Relaxed structures from a DFT study of Ga on In's site at the In core of the 90° Shockley partial in InP (F-43m)

They can include metastable forms and reference structures, such as a clean host or a free molecule. Learned potentials proposed many of the starting structures, and made any amorphous part.

The defect in the dipole's cell (GaIn287P288, charge +3, net moment 1 μB), relaxed in r2SCAN:
576
Lattice="20.4103 -20.5032 0.021 22.9027 20.5032 -0.0398 0 0 16.707" pbc="T T T"
P 11.419 -10.678 0.014
P 21.13 -7.26 0.01
P 28.3 -7.263 0.007
In 23.543 -6.404 0.007
In 30.699 -6.425 0.029
P 30.777 -3.862 0.014
P 37.692 -3.917 -0.004
P 23.685 -3.842 0.009
In 18.897 -2.984 -0.003
In 26.094 -2.963 -0.002
P 19.302 -0.442 0.014
P 36.89 2.94 -0.016
P 22.072 2.989 0.005
P 15.055 3.139 0.035
In 17.434 3.941 0.03
In 24.497 3.863 -0.006
P 24.601 6.417 -0.002
P 31.888 6.351 0.035
P 17.459 6.472 0.022
In 34.311 7.239 -0.014
In 12.678 7.281 -0.01
In 19.856 7.305 0.007
In 27.024 7.257 -0.001
P 12.657 9.811 -0.006
P 19.847 9.849 0.009
P 27.05 9.819 -0.011
In 15.05 10.654 0.043
In 22.244 10.703 -0.009
In 29.47 10.664 -0.002
P 29.433 13.232 -0.027
P 22.182 13.26 -0.019
In 17.393 14.041 -0.003
In 24.584 14.105 -0.029
In 31.873 3.772 0.11
P 15.006 13.195 0.094
In 14.548 0.655 0.231
In 33.18 -3.08 0.288
P 33.933 -0.61 0.896
In 12.062 0.646 1.53
P 36.008 -0.621 1.733
In 12.662 -6.32 2.038
P 12.742 -3.727 1.956
P 30.041 -0.501 2.01
In 25.366 0.442 1.998
In 40.876 0.458 2.009
P 4.416 2.976 2.049
P 11.463 3.081 2.037
In 6.767 3.9 2.01
In 9.07 7.309 2.039
P 20.84 16.653 2.049
In 23.224 17.518 2.034
P 22.886 20.07 1.991
P 17.645 -17.497 2.072
In 20.054 -16.64 2.07
P 19.922 -14.086 2.082
P 27.101 -14.065 2.064
In 15.032 -13.256 2.086
In 22.327 -13.238 2.075
P 15.031 -10.67 2.081
P 22.287 -10.682 2.086
P 29.453 -10.663 2.084
In 31.864 -9.883 2.097
In 10.212 -9.788 2.105
In 17.455 -9.804 2.087
In 24.689 -9.83 2.084
P 31.844 -7.351 2.099
P 24.717 -7.274 2.092
P 10.226 -7.197 2.086
P 17.493 -7.227 2.09
In 19.93 -6.398 2.095
In 27.114 -6.421 2.091
P 27.217 -3.865 2.085
P 5.217 -3.831 2.083
P 20.067 -3.833 2.101
In 36.511 -3.132 2.099
In 7.638 -2.964 2.104
In 22.505 -2.972 2.087
In 29.615 -3.041 2.099
In 15.264 -2.934 2.075
P 7.248 -0.408 2.138
P 22.91 -0.429 2.07
In 4.775 0.432 2.068
In 18.243 0.443 2.146
P 18.521 2.99 2.113
P 25.707 2.987 2.07
In 35.553 3.718 2.072
In 28.166 3.816 2.074
In 20.92 3.864 2.102
In 13.822 3.995 2.08
P 35.515 6.316 2.061
P 21.011 6.417 2.096
P 28.243 6.384 2.08
P 13.86 6.512 2.1
In 30.678 7.225 2.126
In 16.269 7.297 2.111
In 23.415 7.283 2.089
P 16.253 9.833 2.125
P 23.437 9.841 2.082
P 30.703 9.808 2.087
In 18.646 10.682 2.099
In 25.848 10.691 2.077
P 18.587 13.23 2.094
P 25.806 13.254 2.062
In 20.973 14.097 2.072
In 28.22 14.106 2.063
In 34.223 -6.523 2.228
P 15.852 -0.432 2.154
P 33.04 2.88 2.248
P 34.162 -3.989 2.412
In 32.347 0.415 2.648
P 12.22 -0.423 3.892
P 39.583 -0.426 4.027
In 28.815 0.423 4.04
In 37.096 0.434 3.977
In 11.586 -2.927 4.101
P 3.556 -0.456 4.115
P 26.423 -0.443 4.137
In 1.143 0.44 4.117
P 14.931 2.987 4.144
P 36.866 2.977 4.139
P 7.929 3.127 4.13
In 39.303 3.852 4.115
In 10.304 3.999 4.112
P 10.27 6.519 4.131
P 29.497 13.294 4.145
In 24.572 14.09 4.147
P 24.436 16.647 4.125
In 19.636 17.536 4.122
P 21.245 -17.513 4.161
In 23.636 -16.649 4.158
P 16.282 -14.088 4.17
P 23.516 -14.102 4.167
In 18.7 -13.229 4.167
In 25.905 -13.245 4.166
P 11.421 -10.691 4.184
P 18.669 -10.664 4.174
P 25.86 -10.7 4.175
In 28.25 -9.859 4.176
In 13.83 -9.775 4.169
In 21.088 -9.825 4.174
P 21.124 -7.264 4.18
P 28.246 -7.324 4.181
P 13.853 -7.185 4.157
In 30.658 -6.588 4.194
In 16.3 -6.361 4.191
In 23.537 -6.411 4.178
In 9.017 -6.291 4.176
P 30.636 -4.068 4.17
P 23.665 -3.851 4.176
P 37.702 -3.891 4.199
P 16.41 -3.79 4.21
P 9.043 -3.675 4.165
In 3.935 -3.005 4.16
In 18.884 -2.965 4.195
In 26.075 -2.991 4.169
In 14.664 0.432 4.246
In 21.766 0.439 4.194
In 8.271 0.619 4.25
P 29.357 2.939 4.184
P 22.09 2.985 4.182
In 17.331 3.853 4.186
In 24.512 3.855 4.163
P 31.882 6.343 4.237
P 17.415 6.404 4.194
P 24.617 6.416 4.169
In 34.313 7.224 4.155
In 12.67 7.322 4.187
In 19.816 7.262 4.182
In 27.038 7.271 4.165
P 12.648 9.85 4.186
P 19.83 9.814 4.181
P 27.075 9.84 4.16
In 15.058 10.638 4.22
In 22.227 10.682 4.17
In 29.497 10.709 4.167
P 22.172 13.238 4.159
In 17.395 14.059 4.188
P 19.32 -0.43 4.267
In 31.854 3.764 4.329
P 15.026 13.171 4.269
In 32.919 -3.117 4.491
P 32.243 -0.631 5.129
In 10.964 0.65 5.785
P 30.163 -0.634 5.95
P 36.129 -0.494 6.123
In 40.82 0.444 6.123
P 17.615 -17.506 6.248
In 20.031 -16.649 6.249
P 5.197 -3.858 6.24
In 29.575 -3.128 6.243
In 7.613 -2.983 6.225
P 7.058 -0.461 6.208
In 4.655 0.437 6.214
P 4.405 2.985 6.229
P 11.436 3.1 6.194
In 28.132 3.846 6.245
In 13.851 3.89 6.239
P 35.565 6.404 6.244
In 9.069 7.307 6.232
In 25.844 10.674 6.247
P 25.797 13.237 6.233
In 20.967 14.098 6.241
In 28.21 14.084 6.227
P 20.827 16.656 6.213
In 23.211 17.521 6.205
P 22.853 20.073 6.151
P 19.909 -14.092 6.258
P 27.099 -14.066 6.266
In 15.075 -13.211 6.264
In 22.317 -13.245 6.26
P 22.278 -10.689 6.265
P 29.453 -10.662 6.269
P 15.047 -10.637 6.262
In 31.858 -9.862 6.301
In 10.214 -9.794 6.27
In 17.472 -9.795 6.268
In 24.68 -9.839 6.267
P 24.703 -7.285 6.27
P 31.844 -7.328 6.307
P 10.224 -7.204 6.262
P 17.507 -7.226 6.278
In 27.103 -6.451 6.274
In 19.941 -6.4 6.273
In 12.654 -6.316 6.264
P 27.18 -3.899 6.267
P 20.077 -3.841 6.28
P 12.718 -3.721 6.273
In 22.512 -2.982 6.272
In 36.504 -3.04 6.271
In 15.219 -2.911 6.319
P 22.919 -0.441 6.282
In 18.073 0.444 6.335
In 25.338 0.455 6.257
P 18.486 2.979 6.273
P 25.689 2.996 6.261
In 20.9 3.847 6.262
In 35.649 3.843 6.269
In 6.765 3.898 6.255
P 13.844 6.432 6.258
P 21.002 6.403 6.266
P 28.233 6.405 6.26
In 30.666 7.25 6.301
In 16.243 7.269 6.281
In 23.41 7.267 6.255
P 16.243 9.809 6.305
P 23.432 9.826 6.255
P 30.699 9.824 6.261
In 18.638 10.66 6.268
P 18.589 13.208 6.265
In 34.235 -6.514 6.371
P 33.228 2.941 6.425
P 34.188 -3.974 6.486
P 15.586 -0.365 6.487
In 33.847 0.465 6.814
P 10.544 -0.445 8.043
In 29.122 0.431 8.193
In 37.367 0.407 8.159
P 21.24 -17.517 8.337
In 23.634 -16.655 8.345
P 23.524 -14.101 8.348
In 8.942 -6.41 8.35
P 37.691 -3.919 8.348
P 8.851 -3.847 8.331
In 3.935 -3.004 8.324
In 26.094 -2.964 8.349
In 11.259 -2.927 8.262
P 3.549 -0.453 8.323
P 26.628 -0.437 8.266
P 39.758 -0.446 8.261
In 1.113 0.432 8.302
In 8.164 0.417 8.307
P 36.889 2.939 8.338
P 7.955 2.976 8.308
P 29.395 2.97 8.311
P 15.012 3.089 8.346
In 10.286 3.949 8.292
In 24.495 3.861 8.346
In 39.301 3.86 8.312
P 24.599 6.414 8.349
P 10.263 6.475 8.314
In 34.313 7.239 8.337
In 12.67 7.269 8.347
P 27.049 9.815 8.341
In 22.234 10.692 8.341
P 22.172 13.249 8.331
P 29.431 13.226 8.323
In 17.391 14.038 8.348
In 24.573 14.094 8.318
P 24.434 16.652 8.293
In 19.637 17.501 8.311
P 16.285 -14.083 8.353
In 18.704 -13.23 8.351
In 25.911 -13.225 8.358
P 11.42 -10.678 8.364
P 18.673 -10.667 8.354
P 25.882 -10.675 8.358
In 13.833 -9.779 8.359
In 21.089 -9.822 8.356
In 28.277 -9.817 8.36
P 21.131 -7.26 8.361
P 28.3 -7.266 8.363
P 13.865 -7.191 8.355
In 16.308 -6.363 8.375
In 23.543 -6.405 8.36
In 30.699 -6.426 8.383
P 30.777 -3.862 8.366
P 16.425 -3.788 8.404
P 23.685 -3.843 8.357
In 18.899 -2.985 8.378
P 19.303 -0.444 8.38
In 21.735 0.441 8.352
P 22.07 2.985 8.353
In 17.395 3.911 8.361
P 17.442 6.448 8.367
P 31.889 6.351 8.385
In 19.839 7.289 8.354
In 27.022 7.254 8.351
P 12.655 9.802 8.352
P 19.837 9.835 8.359
In 15.046 10.649 8.391
In 29.469 10.659 8.351
P 15.004 13.191 8.445
In 31.874 3.772 8.461
In 33.181 -3.08 8.642
In 14.509 0.607 8.666
P 33.935 -0.61 9.249
In 11.97 0.626 9.88
P 36.01 -0.623 10.086
In 25.379 0.442 10.35
P 17.64 -17.501 10.428
In 20.048 -16.643 10.43
P 19.92 -14.089 10.435
P 27.108 -14.107 10.435
In 15.031 -13.261 10.443
In 22.324 -13.24 10.436
P 15.033 -10.676 10.443
P 22.287 -10.684 10.44
P 29.452 -10.682 10.444
In 17.46 -9.819 10.445
In 24.687 -9.828 10.443
P 24.718 -7.273 10.445
P 10.221 -7.201 10.439
In 27.116 -6.421 10.445
In 12.637 -6.253 10.412
P 5.162 -3.869 10.423
P 27.219 -3.865 10.436
P 12.666 -3.626 10.369
In 7.574 -3.023 10.421
In 22.52 -2.974 10.443
P 7.139 -0.479 10.427
P 30.043 -0.5 10.361
P 22.928 -0.432 10.422
In 4.712 0.423 10.417
In 40.866 0.453 10.372
P 4.422 2.972 10.409
P 25.709 2.986 10.421
P 11.47 3.096 10.356
In 35.552 3.717 10.425
In 6.8 3.848 10.401
In 28.169 3.815 10.425
In 20.923 3.865 10.446
In 13.831 3.976 10.385
P 35.513 6.315 10.414
P 21.006 6.416 10.445
P 28.244 6.381 10.432
In 9.07 7.286 10.405
In 16.267 7.3 10.45
In 23.411 7.277 10.439
P 23.426 9.832 10.433
P 30.703 9.803 10.44
In 18.644 10.68 10.448
In 25.836 10.675 10.427
P 18.584 13.228 10.446
P 25.783 13.235 10.411
In 20.97 14.094 10.424
In 28.195 14.074 10.408
P 20.835 16.649 10.401
In 23.22 17.513 10.385
P 22.873 20.065 10.366
In 31.86 -9.888 10.451
In 10.214 -9.792 10.454
P 31.842 -7.356 10.453
P 17.508 -7.247 10.456
In 19.94 -6.408 10.453
P 20.087 -3.843 10.461
In 36.511 -3.135 10.452
In 29.616 -3.04 10.451
In 15.218 -2.919 10.5
In 18.272 0.455 10.507
P 18.516 3.001 10.454
P 13.865 6.492 10.457
In 30.679 7.221 10.477
P 16.25 9.833 10.474
In 34.222 -6.527 10.58
P 33.04 2.88 10.6
P 15.826 -0.379 10.659
P 34.161 -3.991 10.764
In 32.349 0.414 11.001
P 10.969 -0.346 12.17
In 37.093 0.432 12.334
P 39.58 -0.429 12.391
In 8.414 0.442 12.41
In 28.821 0.424 12.394
In 10.333 3.947 12.449
P 21.247 -17.517 12.517
In 23.641 -16.658 12.516
P 16.281 -14.096 12.524
P 23.517 -14.108 12.523
In 25.908 -13.255 12.52
In 18.7 -13.24 12.523
P 11.419 -10.689 12.538
P 18.675 -10.678 12.529
P 25.86 -10.708 12.529
In 28.249 -9.864 12.53
In 13.824 -9.767 12.519
In 21.09 -9.832 12.529
P 21.135 -7.272 12.535
P 28.245 -7.328 12.535
P 13.847 -7.169 12.501
In 30.657 -6.588 12.547
In 8.957 -6.382 12.527
In 16.303 -6.38 12.544
In 23.543 -6.41 12.532
P 30.635 -4.068 12.524
P 23.678 -3.852 12.531
P 8.884 -3.807 12.511
In 3.924 -3.015 12.514
In 18.906 -2.971 12.548
In 26.085 -2.988 12.522
In 11.307 -2.904 12.452
P 3.558 -0.466 12.492
P 26.431 -0.442 12.491
In 1.147 0.436 12.486
In 21.796 0.44 12.545
P 29.358 2.941 12.538
P 8.005 2.978 12.481
P 14.973 3.006 12.502
P 22.09 2.987 12.53
P 36.862 2.974 12.494
In 39.3 3.846 12.471
In 17.391 3.906 12.535
In 24.513 3.851 12.514
P 17.421 6.441 12.546
P 24.61 6.409 12.521
P 10.278 6.473 12.495
In 34.312 7.224 12.509
In 12.667 7.311 12.534
In 19.831 7.275 12.534
In 27.031 7.255 12.518
P 12.646 9.839 12.537
P 19.831 9.823 12.534
P 27.056 9.82 12.513
In 22.228 10.684 12.524
In 29.475 10.671 12.52
P 22.168 13.239 12.512
P 29.444 13.243 12.497
In 17.394 14.056 12.541
In 24.568 14.085 12.501
P 24.427 16.642 12.479
In 19.638 17.533 12.478
P 37.703 -3.894 12.554
P 16.431 -3.807 12.563
P 19.351 -0.434 12.615
Ga 15.214 0.707 12.605
P 31.882 6.343 12.591
In 15.055 10.634 12.572
P 15.025 13.168 12.622
In 31.855 3.765 12.683
In 32.92 -3.119 12.844
P 32.244 -0.632 13.482
P 30.166 -0.634 14.305
In 11.394 0.642 14.433
P 12.661 -3.66 14.546
P 36.127 -0.495 14.479
P 7.203 -0.441 14.504
In 4.763 0.423 14.54
In 40.826 0.442 14.484
P 22.863 20.073 14.521
P 17.617 -17.508 14.602
In 20.033 -16.654 14.603
P 19.909 -14.097 14.614
P 27.112 -14.102 14.602
In 15.073 -13.216 14.613
In 22.315 -13.248 14.612
P 22.279 -10.691 14.621
P 29.455 -10.673 14.62
P 15.048 -10.644 14.603
In 10.215 -9.798 14.629
In 17.476 -9.81 14.617
In 24.679 -9.837 14.616
P 24.704 -7.283 14.624
P 10.216 -7.207 14.616
P 17.52 -7.245 14.62
In 19.95 -6.407 14.622
In 27.104 -6.449 14.626
In 12.637 -6.282 14.589
P 5.179 -3.86 14.604
P 27.182 -3.897 14.623
P 20.095 -3.848 14.627
In 29.577 -3.127 14.597
In 7.587 -2.992 14.597
In 22.526 -2.982 14.624
In 36.504 -3.041 14.625
In 15.185 -2.886 14.599
P 22.933 -0.441 14.636
In 25.349 0.457 14.611
P 4.434 2.97 14.571
P 18.499 3.005 14.63
P 25.689 2.998 14.615
P 11.507 3.13 14.571
In 28.133 3.845 14.6
In 35.647 3.843 14.624
In 6.807 3.852 14.563
In 13.923 3.922 14.642
In 20.921 3.858 14.616
P 21.007 6.413 14.621
P 28.233 6.404 14.615
P 35.562 6.403 14.599
P 13.865 6.452 14.604
In 9.072 7.294 14.581
In 16.261 7.291 14.646
In 23.415 7.271 14.609
P 23.431 9.829 14.61
P 30.697 9.82 14.617
In 18.646 10.669 14.625
In 25.843 10.674 14.603
P 18.593 13.215 14.62
P 25.791 13.236 14.589
In 20.972 14.103 14.598
In 28.203 14.08 14.586
P 20.832 16.66 14.57
In 23.219 17.522 14.565
In 31.857 -9.863 14.651
P 31.843 -7.329 14.659
In 34.235 -6.517 14.725
P 15.543 -0.293 14.674
In 18.124 0.471 14.671
In 30.666 7.247 14.658
P 16.249 9.827 14.661
P 34.187 -3.976 14.84
P 33.226 2.941 14.78
In 33.846 0.465 15.168
P 10.587 -0.49 16.516
In 29.121 0.431 16.55
In 37.365 0.408 16.513
In 11.284 -2.993 16.627
P 26.627 -0.436 16.626
P 39.756 -0.446 16.616
P 21.253 -17.518 16.685
In 23.647 -16.66 16.68
P 16.285 -14.082 16.705
P 23.528 -14.104 16.694
In 18.703 -13.23 16.706
In 25.912 -13.224 16.681
P 18.673 -10.667 16.711
P 25.883 -10.674 16.7
In 13.834 -9.785 16.693
In 21.089 -9.821 16.709
In 28.276 -9.813 16.704
P 13.867 -7.199 16.661
In 8.942 -6.406 16.707
In 16.307 -6.363 16.692
P 8.854 -3.84 16.694
P 16.424 -3.787 16.669
In 3.954 -2.99 16.696
P 3.626 -0.435 16.662
In 1.166 0.433 16.65
In 21.736 0.445 16.694
In 8.202 0.451 16.659
P 7.975 3 16.657
P 29.393 2.97 16.667
In 39.302 3.861 16.665
In 10.315 3.952 16.681
P 10.274 6.477 16.665
P 24.451 16.664 16.656
In 19.639 17.502 16.667
